DFT results

[r2SCAN+U] strontium cobalt tungstate (Sr2CoWO6) (space group P-1, No. 2): B0 = 150 GPa
[r2SCAN+rVV10] SbP (space group C2/m): B0 = 35 GPa
[r2SCAN] ScTaCr4 (space group F-43m, No. 216): B0 = 209 GPa
[r2SCAN] Ca3YRhO6 (space group R-3c, No. 167): B0 = 127 GPa
[r2SCAN] BaPdGe (space group P213): B0 = 62 GPa
[r2SCAN+rVV10] RbSb2 (space group C2/m): B0 = 19 GPa
[r2SCAN+rVV10] Ba6PN2F3 (space group C2/m, No. 12): B0 = 43 GPa
[r2SCAN] Co2ZrIn (space group Fm-3m, No. 225): B0 = 136 GPa
[r2SCAN] SrCa2MgPd (space group P4/mmm, No. 123): B0 = 29 GPa
[r2SCAN] ZrPt7 (space group I4/mmm, No. 139): B0 = 248 GPa
[r2SCAN] Sc5Co4Ir (space group P4/mmm, No. 123): B0 = 114 GPa
[r2SCAN] gamma-MoNi3: B0 = 256 GPa